Calculated properties

## monoclinic Mg2SiGeO6 [C2/m]
rSCAN results
formation energy: -2.57 eV per atom

## rhombohedral GeSiC2 [R3m]
LAK results
remark: doubtful: it includes the strain energy of another functional's geometry
formation energy: 0.04 eV per atom